Calculated properties

crystal	symmetry	functional	ε_∞	ε_ion	index of refraction	optical anisotropy Δn	below-gap reflectance	high-frequency polarizability α_∞ [Å³ per formula unit]
Si3As4	P-43m, No. 215	DFT (r2SCAN)	13.4	1.07	3.66	0.000	0.326	29.1